formula; case; theory; remark; stable charge across the gap of amorphous InGaZnO4 [e]
oxygen vacancy (V_O) close to the interface between amorphous HfO2 and amorphous InGaZnO4; z = 1.4 Å into a-InGaZnO4 (z = 0 at interface 1), bonding neighbors: 1 Ga, 2 Zn; HSE; "one site in one model; shallow levels aren't counted; includes a wider rearrangement of the stack; a lower structure may be missing"; 2
Al replacing Ga near the interface of an amorphous Al2O3 layer on amorphous InGaZnO4; z = 0.4 Å into amorphous InGaZnO4, with z = 0 at interface 1; TASK; "one site in one model; shallow levels aren't counted"; 0.00
N_O accompanied by added H near the interface of an a-SiO2 layer on a-InGaZnO4 (model #2); z = 1.8 Å into amorphous SiO2, with z = 0 at interface 1; TASK; "one site in one model; shallow levels aren't counted"; 0.00